Relaxed structures from a DFT study of an In dangling bond (backed by two As and one O) near the interface of HfO2 on In-terminated InAs(001)

They can include metastable forms and reference structures, such as a clean host or a free molecule. Learned potentials proposed many of the starting structures, and made any amorphous part.

A periodic cell (As80H3Hf84In96O190, charge +1), relaxed in HSE06:
453
Lattice="12.2171 12.2171 0 -12.2171 12.2171 0 -0.5656 0.4822 28.2393" pbc="T T T"
O -11.309 12.958 0.025
O 0.917 12.944 0.06
In -6.318 15.496 0.234
In -0.154 2.756 0.26
In -0.157 14.926 0.291
In 5.936 15.517 0.259
In -3.602 6.886 0.407
In -3.611 19.098 0.406
In -2.955 11.843 0.46
In 9.297 11.894 0.477
In 3.161 17.988 0.616
In 2.732 6.528 0.776
In -9.361 12.316 0.754
In 2.855 12.293 0.788
As -1.559 7.945 1.629
As -1.565 20.165 1.613
As -4.836 17.111 1.728
As 1.22 4.618 1.75
As -4.792 4.894 1.761
As -7.723 7.764 1.764
As -4.885 10.721 1.795
As 7.368 10.771 1.799
As 1.207 16.737 1.78
As 4.523 8.015 1.867
As -1.863 13.78 1.852
As 10.415 13.805 1.87
As -7.644 13.88 1.933
As 4.56 13.908 1.913
As 1.324 22.883 2.041
As 1.305 10.669 2.07
In -0.313 6.213 3.226
In -0.295 18.45 3.19
In 2.908 3.214 3.273
In -3.196 9.252 3.272
In 9.029 9.252 3.264
In 2.883 15.377 3.348
In -3.355 15.477 3.268
In 8.902 15.474 3.288
In -6.273 6.329 3.413
In 5.895 6.324 3.372
In -6.248 12.287 3.431
In -0.231 12.325 3.389
In 5.993 12.332 3.417
In 12.031 12.315 3.393
In 2.91 21.332 3.385
In 2.915 9.254 3.53
As 1.377 1.675 4.829
As -1.745 4.698 4.848
As 1.291 7.654 4.848
As -1.744 16.914 4.8
As 1.292 19.847 4.838
As 4.36 4.764 4.855
As -4.685 7.781 4.906
As 7.496 7.793 4.864
As -7.808 10.739 4.891
As -1.763 10.801 4.89
As 10.46 10.806 4.877
As 1.356 13.849 4.871
As -4.76 13.9 4.885
As 7.475 13.912 4.898
As 4.381 16.956 4.861
As 4.45 10.843 4.964
In -9.347 12.324 6.345
In -0.18 15.409 6.342
In -0.181 21.468 6.33
In -0.161 3.183 6.353
In -3.235 6.203 6.425
In 2.826 6.221 6.426
In -6.242 9.288 6.42
In -0.182 9.256 6.354
In 5.987 9.295 6.433
In 8.982 12.344 6.415
In -3.246 12.351 6.409
In 2.874 12.351 6.432
In -6.329 15.427 6.363
In 5.899 15.418 6.39
In -3.241 18.439 6.364
In 2.835 18.415 6.415
As -1.704 7.75 7.917
As 4.402 7.762 7.904
As 1.383 10.749 7.904
As -7.863 13.892 7.886
As -1.669 13.859 7.886
As 4.385 13.896 7.949
As 10.548 13.86 7.897
As 7.426 16.916 7.947
As -4.801 16.956 7.896
As -1.702 19.955 7.893
As 4.414 19.952 7.89
As 1.368 22.978 7.87
As 1.293 4.723 7.96
As -4.731 10.808 7.968
As 7.501 10.804 7.987
As 1.301 16.922 7.954
In -3.214 15.422 9.33
In 2.846 3.199 9.442
In -9.296 9.268 9.417
In -0.169 12.27 9.384
In 5.909 12.334 9.436
In -6.33 12.357 9.381
In 9.007 15.379 9.401
In -0.17 24.49 9.385
In -0.199 6.288 9.499
In 5.895 6.255 9.457
In -3.208 9.236 9.488
In 2.924 9.265 9.484
In 2.848 15.417 9.468
In -0.196 18.492 9.479
In 5.903 18.461 9.467
In -3.192 21.434 9.483
As -4.755 13.908 10.806
As -7.768 10.779 10.945
As -10.921 13.849 10.903
As 1.31 13.826 10.912
As 7.513 13.813 10.907
As -1.777 16.961 10.941
As -1.799 4.778 10.964
As 4.314 4.795 10.993
As -4.79 7.746 11.034
As 1.344 7.814 11.049
As -1.565 10.682 10.976
As 4.489 10.755 11.022
As 4.337 16.993 11.01
As -4.778 19.955 11.041
As 1.397 19.994 11.004
As -1.547 22.869 10.987
In -3.253 12.25 12.18
In 9.021 12.143 12.334
In -6.218 15.497 12.307
In 6.026 15.472 12.315
In -0.263 3.189 12.354
In -9.347 12.327 12.352
In 2.856 12.296 12.39
In -0.259 15.367 12.362
In -3.273 6.266 12.612
In 2.804 6.308 12.627
In -6.251 9.315 12.588
In -3.287 18.412 12.572
In 2.838 18.516 12.636
In 6.001 9.253 12.669
In 0.08 21.542 12.687
In -0.02 9.331 12.755
As 4.535 13.839 13.668
As -7.711 13.875 13.665
As -1.98 13.898 13.727
As 10.256 13.92 13.74
As -4.503 10.795 13.918
As 1.247 4.59 14.006
As 1.301 16.75 13.986
As -1.504 19.742 14.046
As -4.873 16.881 14.128
As 7.343 16.899 14.119
As -1.639 7.668 14.18
As -7.912 7.939 14.179
As 4.281 7.921 14.201
As 7.77 10.666 14.163
As -10.672 11.04 14.21
As 1.5 11.031 14.236
In -6.212 12.352 15.124
In 6.013 12.353 15.177
In 3.141 15.35 15.233
In -9.123 15.382 15.207
In -0.306 0.489 15.276
In -0.391 12.648 15.31
In -0.672 5.563 15.513
In -3.675 14.931 15.492
In 8.549 14.978 15.488
In -0.618 17.677 15.492
In -6.624 18.281 15.49
In 5.602 18.298 15.494
In -2.47 21.571 15.605
In -2.819 9.482 15.678
In -8.984 9.717 15.941
In 3.208 9.717 15.952
O -1.153 10.815 16.044
O -1.046 23.076 16.012
O -2.113 4.161 16.107
O 3.917 4.889 16.063
O -2.117 16.348 16.105
O 3.932 17.105 16.062
O -7.069 10.819 16.222
O 5.108 10.826 16.232
O -5.532 13.909 16.44
O 6.671 13.923 16.459
O 2.719 13.937 16.618
O -9.528 13.958 16.59
O -0.149 2.004 16.799
O -0.149 14.213 16.791
H -3.989 9.332 16.932
O -2.803 13.94 17.194
O 9.401 13.98 17.179
O 1.56 9.282 17.325
O 1.533 21.487 17.31
O -1.538 20.681 17.424
O 5.607 6.338 17.634
O -1.314 8.374 17.593
O 5.62 18.559 17.638
O -3.815 18.783 17.616
O -0.43 5.397 17.689
O -3.783 6.557 17.659
Hf -0.283 10.132 17.746
O -0.433 17.636 17.66
Hf -1.509 3.261 17.824
O -8.113 9.082 17.804
O 4.109 9.066 17.815
Hf -1.513 15.453 17.823
Hf -0.238 22.437 17.761
Hf 1.451 13.929 18.033
Hf -10.759 13.963 18.033
Hf 3.86 5.299 18.07
Hf 3.862 17.527 18.066
Hf -6.544 10.381 18.177
Hf 5.645 10.384 18.181
O -11.44 11.967 18.286
O 0.79 11.965 18.31
Hf -6.376 14.049 18.274
Hf 5.83 14.053 18.29
O -7.526 15.59 18.312
O 4.685 15.598 18.325
Hf -2.013 18.961 18.448
Hf -1.981 6.745 18.504
O -4.691 11.419 18.534
O 7.525 11.423 18.465
O -7.31 12.305 18.492
O 4.897 12.312 18.514
O 2.273 3.928 18.556
O -2.106 10.923 18.618
O 10.091 10.916 18.561
O 2.27 16.165 18.552
O 2.294 6.556 18.698
O 2.288 18.779 18.676
O 6.98 8.931 18.817
Hf -3.148 12.737 18.815
Hf 9.056 12.751 18.772
Hf -5.137 6.826 18.993
O -5.313 8.904 18.986
Hf -5.154 19.06 18.976
O -2.475 4.612 19.143
Hf 2.563 8.701 19.095
O -2.483 16.854 19.108
Hf 2.561 20.915 19.084
O 0.101 3.122 19.2
O 0.098 15.342 19.201
O -4.665 14.278 19.267
O 7.548 14.265 19.272
Hf 0.764 5.19 19.446
Hf 0.76 17.417 19.43
O -2.192 2.145 19.634
O -2.196 14.379 19.64
O 0.46 9.643 19.684
Hf -3.587 9.983 19.725
Hf 8.624 9.999 19.709
O -9.622 13.528 19.677
O 2.589 13.547 19.694
O 0.439 21.861 19.668
O -9.339 10.616 19.755
O 2.901 10.612 19.786
O -3.212 20.012 19.833
O -3.206 7.804 19.862
O -0.486 19.144 19.897
O 4.346 5.139 20.045
O -0.468 6.882 19.98
O 4.345 17.37 20.043
O -4.986 5.096 20.078
O -4.987 17.329 20.057
O -7.907 7.948 20.183
O 4.337 7.946 20.197
O -6.895 10.474 20.235
O 5.357 10.465 20.243
Hf -8.741 15.458 20.238
Hf 3.472 15.467 20.229
Hf 8.463 15.744 20.318
Hf -3.757 15.763 20.31
Hf -10.999 11.525 20.435
Hf 1.212 11.528 20.409
O -7.173 14.125 20.421
O 5.042 14.13 20.435
Hf -7.985 12.148 20.456
Hf 4.235 12.144 20.476
O -0.489 12.561 20.592
O 11.73 12.551 20.565
O -3.217 11.871 20.743
O 8.997 11.869 20.686
O 2.133 4.928 20.989
O 2.124 17.143 20.982
Hf -0.685 2.403 21.1
O 1.826 7.883 21.101
Hf -0.697 14.625 21.111
O 1.806 20.082 21.086
O -2.007 9.556 21.242
O -2.014 21.772 21.213
Hf -0.073 8.447 21.274
Hf -0.087 20.658 21.258
O -0.296 4.558 21.394
Hf 3.446 6.537 21.414
O -0.307 16.809 21.384
Hf 3.448 18.752 21.409
O -5.356 19.56 21.432
O -5.354 7.328 21.466
Hf -6.618 8.928 21.498
Hf 5.59 8.932 21.536
O -4.559 9.787 21.692
O 7.654 9.788 21.678
O 1.221 2.543 21.834
O -9.574 12.193 21.828
O 2.632 12.214 21.837
O -6.42 12.365 21.903
O 5.778 12.368 21.927
O 1.188 14.779 21.878
O -2.502 3.268 21.978
O -3.352 5.879 22.045
Hf -3.358 7.978 22.013
O -5.259 15.539 22.01
O -2.501 15.493 21.974
O 6.958 15.528 22.031
O -3.362 18.095 22.035
Hf -3.362 20.197 21.991
Hf -1.657 11.534 22.096
Hf 10.543 11.545 22.064
O 0.383 10.477 22.174
O 0.379 22.688 22.151
Hf -5.328 5.33 22.334
O -8.485 15.148 22.274
O 3.712 15.147 22.274
Hf -5.332 17.549 22.32
O -7.23 17.88 22.507
O 4.983 17.856 22.519
Hf -6.709 14.194 22.598
Hf 5.496 14.205 22.606
O -1.381 19.672 22.62
O -1.056 1.193 22.691
O -1.373 7.473 22.653
O -1.067 13.412 22.71
Hf -1.666 5.124 22.809
O -8.009 8.079 22.766
O 4.196 8.092 22.795
Hf -1.68 17.336 22.814
Hf 1.406 4.489 22.881
Hf 1.389 16.718 22.881
O -6.65 10.121 23.231
Hf -5.083 11.425 23.173
Hf 7.132 11.44 23.199
Hf -9.892 13.698 23.232
Hf 2.315 13.71 23.236
O 2.719 5.909 23.305
O 5.576 10.123 23.257
O 8.995 12.31 23.339
O 2.71 18.124 23.297
O -3.195 12.263 23.429
O 0.072 5.653 23.829
O 0.063 17.868 23.848
O -3.63 8.081 23.972
Hf -2.385 14.174 24.013
Hf 9.812 14.189 23.963
O -3.631 20.306 23.951
O -1.413 22.893 24.015
O -1.15 3.541 24.123
O -1.38 10.649 24.063
O -8.129 13.289 24.09
O -5.521 13.299 24.084
O 4.073 13.314 24.111
O 6.676 13.297 24.109
O -1.144 15.752 24.134
O 1.873 3.187 24.319
O -5.354 5.359 24.341
O -11.219 12.671 24.329
O -5.375 17.584 24.33
Hf 4.514 6.18 24.426
Hf 0.714 10.617 24.396
O 1.024 12.675 24.376
O 1.884 15.441 24.354
Hf 4.486 18.407 24.42
Hf 0.682 22.839 24.37
Hf -7.991 9.282 24.553
Hf 4.25 9.282 24.583
O -2.398 5.764 24.679
O 0.372 8.614 24.712
O -9.506 10.614 24.718
O 2.735 10.612 24.726
O -2.41 17.976 24.673
O 0.334 20.832 24.651
Hf -1.641 7.851 24.805
Hf -1.646 20.059 24.788
O -3.85 15.254 24.891
O 8.367 15.25 24.901
O -4.485 10.549 24.972
O 7.768 10.575 24.977
O -6.489 7.833 25.053
O 5.753 7.849 25.066
O 3.149 19.899 25.218
O 3.181 7.674 25.279
O -8.101 16.792 25.411
O 4.11 16.795 25.435
O -1.579 13.176 25.545
O 10.608 13.2 25.51
Hf -0.65 4.832 25.717
Hf -4.766 8.591 25.72
Hf 7.481 8.607 25.723
Hf -2.626 11.213 25.666
Hf 9.635 11.229 25.691
Hf -0.66 17.049 25.737
Hf -3.968 4.89 25.882
Hf -3.979 17.104 25.883
O -2.543 9.145 26.038
Hf -8.319 12.255 26.013
Hf 3.902 12.291 26.018
Hf -5.222 14.047 25.959
Hf 7.006 14.052 25.973
O -2.528 21.363 26.024
Hf 1.335 7.39 26.113
O -7.211 10.419 26.07
O 5.03 10.471 26.074
Hf 1.295 19.672 26.125
O 1.359 5.359 26.186
O -0.698 6.841 26.245
O -0.714 19.058 26.238
Hf 2.537 3.696 26.288
O 0.237 11.134 26.341
Hf 0.349 13.245 26.308
Hf -11.883 13.259 26.268
Hf 2.529 15.94 26.289
O 1.348 17.581 26.273
O 0.117 23.387 26.271
O -9.798 13.676 26.458
O 2.44 13.747 26.508
O 0.251 3.15 26.577
O -4.142 6.767 26.617
O 0.237 15.353 26.597
O -4.139 18.991 26.61
O -4 12.716 26.66
O 8.224 12.724 26.679
O -6.938 13.467 26.684
O 5.278 13.497 26.708
O -2.198 4.362 26.962
O -5.329 15.864 26.968
O 6.89 15.873 26.981
O -2.218 16.582 26.956
H 2.9 19.224 27.317
H 2.871 6.721 27.426
O 0.954 20.836 27.604
O -5.309 8.89 27.662
O 6.915 8.908 27.663
O -2.134 11.17 27.677
O 10.067 11.167 27.701
O 0.99 8.456 27.764
O -8.717 11.498 27.872
O 3.491 11.518 27.867
O -8.824 16.278 27.98
O 3.41 16.576 28.037
In -7.099 10.031 28.228
In -0.4 10.035 28.196
In 5.178 10.119 28.222
In -0.4 22.267 28.18

A periodic cell (As80H3Hf84In96O190, net moment 1 μB), relaxed in HSE06:
453
Lattice="12.2171 12.2171 0 -12.2171 12.2171 0 -0.5656 0.4822 28.2393" pbc="T T T"
O -11.312 12.966 0.046
O 0.908 12.967 0.045
In -6.31 15.511 0.229
In 5.905 15.506 0.227
In -0.164 2.765 0.255
In -0.159 14.982 0.255
In -3.611 6.884 0.415
In -3.609 19.103 0.413
In -2.912 11.896 0.457
In 9.305 11.896 0.46
In -9.345 12.335 0.749
In 2.731 6.534 0.779
In 2.871 12.334 0.752
In 2.731 18.755 0.775
As -1.568 7.955 1.626
As -1.567 20.174 1.626
As 1.209 4.629 1.746
As -4.844 4.907 1.734
As 1.211 16.849 1.744
As -4.842 17.127 1.735
As -4.853 10.793 1.793
As 7.365 10.792 1.795
As -7.701 8.026 1.871
As 4.516 8.025 1.872
As -1.83 13.831 1.855
As 10.387 13.829 1.857
As -7.646 13.906 1.934
As 4.573 13.905 1.936
As 1.317 10.702 2.045
As 1.318 22.922 2.045
In -0.324 6.226 3.225
In -0.322 18.445 3.223
In 2.895 3.232 3.275
In -3.201 9.28 3.261
In 9.018 9.281 3.264
In -3.354 15.503 3.273
In 2.897 15.451 3.272
In 8.861 15.5 3.275
In -6.331 6.339 3.378
In 5.886 6.341 3.38
In -6.245 12.33 3.439
In -0.214 12.35 3.382
In 5.975 12.329 3.441
In 12.002 12.348 3.385
In 2.897 9.274 3.52
In 2.897 21.492 3.52
As 1.354 1.702 4.827
As -1.776 4.72 4.835
As 1.274 7.673 4.843
As 1.357 13.919 4.823
As -1.775 16.941 4.833
As 1.274 19.893 4.843
As 4.346 4.78 4.856
As -4.732 7.814 4.864
As 7.484 7.817 4.865
As -1.772 10.834 4.874
As 10.445 10.834 4.88
As -4.761 13.936 4.894
As 7.459 13.932 4.898
As 4.349 16.996 4.856
As -7.793 10.849 4.977
As 4.428 10.846 4.977
In -0.189 3.208 6.349
In -0.206 9.28 6.34
In -0.185 15.43 6.341
In -0.205 21.497 6.347
In 2.808 6.24 6.425
In -3.269 6.25 6.389
In -6.249 9.308 6.439
In 5.968 9.308 6.446
In -9.378 12.397 6.4
In -3.251 12.375 6.41
In 2.846 12.399 6.396
In 8.965 12.371 6.421
In -6.341 15.455 6.372
In 5.877 15.451 6.373
In -3.266 18.474 6.388
In 2.81 18.457 6.422
As -1.685 1.668 7.901
As -1.726 7.77 7.902
As 4.382 7.773 7.907
As 1.35 10.792 7.869
As -7.872 13.942 7.919
As -1.685 13.889 7.887
As 4.35 13.938 7.923
As -4.824 16.983 7.909
As 7.398 16.971 7.913
As -1.726 19.988 7.909
As 4.384 19.99 7.901
As 1.344 23.011 7.882
As 1.273 4.741 7.957
As -4.736 10.833 7.976
As 7.481 10.829 7.988
As 1.276 16.959 7.954
In -3.227 15.455 9.341
In -3.234 3.223 9.361
In 2.876 9.296 9.444
In -0.189 12.297 9.381
In -6.347 12.373 9.393
In 5.871 12.372 9.407
In 2.879 21.508 9.444
In -0.201 24.505 9.406
In 2.82 3.234 9.468
In -0.224 6.304 9.495
In 5.878 6.279 9.475
In -3.216 9.253 9.49
In 2.825 15.453 9.464
In -0.218 18.521 9.495
In 5.877 18.49 9.464
In -3.216 21.465 9.506
As -4.767 13.928 10.807
As 7.461 13.901 10.838
As -10.942 13.866 10.914
As 1.274 13.869 10.905
As -1.812 4.788 10.963
As 4.297 4.818 11.011
As -4.802 7.762 11.03
As 1.326 7.829 11.034
As -1.573 10.698 10.975
As -7.79 10.799 10.956
As 4.418 10.798 10.963
As -1.809 17.003 10.955
As 4.303 17.035 11.007
As -4.806 19.98 11.048
As 1.334 20.044 11.036
As -1.58 22.903 11.006
In 8.928 12.213 12.248
In -3.263 12.268 12.178
In -6.232 15.512 12.316
In 5.988 15.508 12.311
In -0.294 3.187 12.376
In -9.385 12.33 12.372
In 2.821 12.335 12.372
In -0.285 15.411 12.371
In -3.293 6.27 12.609
In 2.782 6.332 12.634
In -6.268 9.324 12.586
In 5.944 9.335 12.606
In -3.281 18.483 12.613
In 2.791 18.548 12.633
In -0.027 9.341 12.751
In -0.025 21.535 12.773
As -7.73 13.881 13.663
As -1.986 13.907 13.727
As 4.48 13.888 13.656
As 10.23 13.896 13.733
As -4.514 10.806 13.911
As 1.235 4.595 14.008
As 7.683 10.752 14.016
As 1.253 16.803 14.005
As -4.876 16.896 14.123
As 7.339 16.898 14.122
As -1.646 7.665 14.172
As -7.922 7.944 14.177
As 4.28 7.942 14.176
As -10.702 11.034 14.224
As 1.499 11.038 14.226
As -1.641 19.853 14.184
In -6.227 12.358 15.12
In 5.971 12.367 15.117
In -9.135 15.385 15.217
In 3.089 15.383 15.223
In -0.374 0.433 15.299
In -0.395 12.641 15.298
In -0.689 5.552 15.512
In -3.681 14.943 15.49
In 8.54 14.95 15.487
In -0.682 17.749 15.494
In -6.63 18.298 15.475
In 5.593 18.298 15.486
In -2.828 9.487 15.657
In -8.98 9.72 15.943
In 3.223 9.716 15.941
In -2.786 21.616 15.869
O -1.154 10.804 16.037
O -1.086 23.036 16.05
O -2.121 4.142 16.113
O 3.916 4.897 16.059
O -2.12 16.348 16.11
O 3.922 17.114 16.063
O -7.069 10.822 16.225
O 5.109 10.835 16.224
O -5.535 13.908 16.436
O 6.672 13.917 16.434
O 2.707 13.945 16.599
O -9.515 13.952 16.599
O -0.151 1.979 16.8
O -0.155 14.189 16.791
H -3.98 9.319 16.924
O -2.808 13.938 17.188
O 9.406 13.952 17.186
O 1.574 9.273 17.31
O 1.573 21.484 17.315
O 5.628 6.329 17.627
O -1.299 8.354 17.594
O 5.628 18.549 17.636
O -3.771 18.779 17.636
O -1.372 20.615 17.575
O -0.427 5.379 17.687
O -3.775 6.545 17.659
Hf -0.275 10.113 17.733
O -0.428 17.609 17.679
Hf -0.239 22.371 17.743
Hf -1.504 3.237 17.821
O -8.09 9.068 17.809
O 4.128 9.054 17.806
Hf -1.505 15.447 17.816
Hf -10.76 13.927 18.032
Hf 1.453 13.912 18.025
Hf 3.873 5.297 18.065
Hf 3.873 17.516 18.069
Hf -6.536 10.373 18.179
Hf 5.668 10.374 18.164
O 0.798 11.947 18.302
O -11.418 11.952 18.314
Hf -6.37 14.041 18.271
Hf 5.845 14.041 18.27
O -7.513 15.588 18.311
O 4.7 15.586 18.317
Hf -1.973 6.728 18.505
O -4.68 11.405 18.523
O 7.537 11.411 18.492
O -7.301 12.297 18.496
O 4.914 12.299 18.5
Hf -1.975 18.942 18.5
O 2.285 3.928 18.552
O -2.097 10.907 18.609
O 10.108 10.902 18.595
O 2.283 16.149 18.551
O 2.303 6.548 18.692
O 2.301 18.767 18.689
Hf -3.137 12.723 18.799
Hf 9.073 12.73 18.786
O 6.977 8.912 18.853
Hf -5.13 6.817 18.989
O -5.301 8.894 18.984
Hf -5.129 19.046 18.97
O -2.468 4.595 19.143
Hf 2.579 8.688 19.08
O -2.47 16.82 19.13
Hf 2.582 20.906 19.088
O 0.112 3.101 19.201
O 0.11 15.318 19.192
O -4.658 14.258 19.262
O 7.556 14.256 19.263
Hf 0.774 5.17 19.438
Hf 0.776 17.389 19.43
O -2.184 2.129 19.639
O -2.185 14.352 19.638
O 0.47 9.624 19.673
Hf -3.576 9.972 19.72
Hf 8.636 9.982 19.72
O -9.604 13.532 19.678
O 2.607 13.525 19.674
O 0.472 21.842 19.682
O -9.315 10.604 19.764
O 2.911 10.597 19.765
O -3.197 7.791 19.863
O -3.203 20.004 19.861
O 4.358 5.136 20.042
O -0.459 6.863 19.979
O 4.357 17.351 20.045
O -0.462 19.093 19.962
O -4.973 5.09 20.08
O -4.97 17.319 20.067
O -7.886 7.933 20.191
O 4.342 7.934 20.194
O -6.876 10.468 20.241
O 5.363 10.451 20.23
Hf 3.481 15.446 20.224
Hf -8.729 15.451 20.226
Hf -3.75 15.738 20.31
Hf 8.469 15.73 20.316
Hf -10.994 11.504 20.42
Hf 1.223 11.507 20.396
O -7.158 14.12 20.422
O 5.052 14.115 20.426
Hf -7.977 12.14 20.459
Hf 4.246 12.129 20.459
O -0.478 12.537 20.587
O 11.735 12.531 20.589
O -3.208 11.856 20.731
O 9.004 11.86 20.721
O 2.142 4.911 20.985
O 2.139 17.131 20.983
Hf -0.684 2.386 21.105
O 1.835 7.868 21.098
Hf -0.684 14.607 21.101
O 1.832 20.079 21.104
O -1.998 9.544 21.235
O -2.002 21.763 21.232
Hf -0.062 8.43 21.265
Hf -0.062 20.645 21.267
O -0.29 4.543 21.395
Hf 3.455 6.523 21.41
O -0.294 16.767 21.387
Hf 3.459 18.737 21.413
O -5.341 7.32 21.472
Hf -6.606 8.919 21.503
Hf 5.598 8.92 21.525
O -5.348 19.55 21.456
O -4.547 9.778 21.695
O 7.662 9.779 21.691
O 1.214 2.528 21.845
O -9.571 12.185 21.826
O 2.646 12.185 21.818
O 1.215 14.75 21.838
O -6.418 12.358 21.911
O 5.797 12.351 21.91
O -2.496 3.253 21.98
O -3.341 5.871 22.049
Hf -3.347 7.97 22.013
O -5.253 15.528 22.015
O -2.499 15.477 21.974
O 6.966 15.518 22.024
O -3.346 18.094 22.045
Hf -3.349 20.191 22.008
Hf -1.649 11.522 22.084
Hf 10.561 11.522 22.083
O 0.391 10.456 22.167
O 0.39 22.671 22.172
Hf -5.316 5.319 22.327
O -8.488 15.132 22.268
O 3.726 15.133 22.267
Hf -5.32 17.543 22.318
O 4.997 17.845 22.514
O -7.222 17.858 22.51
Hf -6.707 14.192 22.595
Hf 5.505 14.188 22.592
O -1.366 19.681 22.648
O -1.057 1.179 22.704
O -1.362 7.464 22.653
O -1.059 13.401 22.701
Hf -1.66 5.106 22.809
O -7.995 8.069 22.78
O 4.207 8.075 22.789
Hf -1.664 17.325 22.805
Hf 1.413 4.473 22.877
Hf 1.411 16.692 22.874
O -6.637 10.113 23.236
O 5.576 10.116 23.25
Hf -5.074 11.42 23.173
Hf 7.14 11.422 23.181
Hf -9.894 13.683 23.228
Hf 2.32 13.681 23.221
O 2.724 5.895 23.301
O 2.724 18.112 23.302
O -3.191 12.259 23.411
O 9.022 12.262 23.403
O 0.079 5.635 23.828
O 0.076 17.854 23.823
O -3.616 8.076 23.975
Hf -2.389 14.168 23.989
Hf 9.829 14.168 23.988
O -3.62 20.296 23.971
O -1.142 3.524 24.129
O -1.38 10.635 24.052
O -8.13 13.284 24.094
O -5.515 13.296 24.086
O 4.083 13.283 24.09
O 6.695 13.292 24.088
O -1.144 15.743 24.125
O -1.384 22.854 24.051
O 1.883 3.175 24.319
O -5.35 5.355 24.34
O 1.011 12.651 24.348
O 1.88 15.392 24.314
O -5.352 17.574 24.331
Hf 4.514 6.165 24.422
Hf 0.714 10.605 24.382
O -11.204 12.651 24.352
Hf 4.514 18.382 24.422
Hf 0.712 22.823 24.385
Hf -7.961 9.265 24.562
Hf 4.252 9.265 24.574
O -2.389 5.752 24.679
O 0.377 8.6 24.71
O -9.481 10.591 24.715
O 2.736 10.594 24.721
O -2.392 17.971 24.675
O 0.374 20.817 24.706
Hf -1.631 7.841 24.803
Hf -1.633 20.058 24.8
O -3.838 15.249 24.894
O 8.379 15.246 24.896
O -4.469 10.547 24.974
O 7.75 10.549 24.977
O -6.464 7.829 25.063
O 5.753 7.829 25.063
O 3.183 7.659 25.273
O 3.181 19.879 25.264
O -8.091 16.775 25.407
O 4.126 16.776 25.407
O -1.583 13.171 25.526
O 10.633 13.169 25.527
Hf -0.639 4.821 25.714
Hf -4.743 8.588 25.727
Hf 7.475 8.588 25.727
Hf -2.61 11.211 25.666
Hf 9.608 11.21 25.671
Hf -0.641 17.038 25.711
Hf -3.964 4.882 25.882
Hf -3.966 17.1 25.878
O -2.526 9.14 26.041
Hf -8.312 12.258 26.001
Hf 3.904 12.262 26.002
Hf -5.215 14.047 25.957
Hf 7.003 14.047 25.959
O -2.527 21.355 26.041
Hf 1.338 7.383 26.115
O -7.189 10.438 26.066
O 5.028 10.439 26.072
Hf 1.339 19.6 26.109
O 1.367 5.352 26.185
O -0.69 6.829 26.244
O 1.366 17.569 26.181
O -0.69 19.047 26.24
Hf 2.541 3.687 26.287
O 0.221 11.125 26.329
Hf -11.872 13.234 26.298
Hf 0.346 13.233 26.296
Hf 2.539 15.903 26.282
O 0.218 23.341 26.33
O -9.792 13.675 26.479
O 2.424 13.676 26.474
O 0.26 3.136 26.576
O -4.131 6.762 26.623
O 0.258 15.353 26.574
O -4.132 18.98 26.621
O -3.992 12.72 26.659
O 8.224 12.719 26.662
O -6.932 13.466 26.682
O 5.283 13.472 26.682
O -2.187 4.353 26.963
O -5.317 15.864 26.971
O 6.903 15.863 26.974
O -2.191 16.572 26.958
H 2.872 6.717 27.431
H 2.873 18.937 27.426
O -5.303 8.9 27.666
O 6.914 8.902 27.666
O -2.13 11.178 27.679
O 10.086 11.175 27.683
O 0.99 8.455 27.762
O 0.99 20.673 27.757
O -8.713 11.507 27.866
O 3.505 11.511 27.867
O -8.817 16.284 27.975
O 3.398 16.278 27.973
In -0.399 10.036 28.196
In -7.04 10.117 28.224
In 5.178 10.118 28.227
In -0.398 22.252 28.199
